Within r²SCAN, tetragonal CaSrAsBr in P4/mmm, No. 123 is found to have a computed smallest direct gap of 0.179 eV. Within PBE, C11b NbSi2 in I4/mmm is found to have a lattice constant a of 3.283 Å, a lattice constant c of 8.258 Å, a density of 5.561 g/cm³ and a mean distance to the nearest neighbour of 2.692 Å. Experiment gives NbSi2 (P6222) a density of 5.45 g/cm³ (pycnometric, pycnometry). Within LDA, a 2D form of GaSe (uniaxially strained by +1% along a shortest lattice vector) (remark: without LO-TO splitting) is found to have a top optical phonon of 315 cm⁻¹. Within LDA, trigonal MoWSSe3 in P3m1, No. 156 is found to have a computed smallest direct gap of 1.472 eV.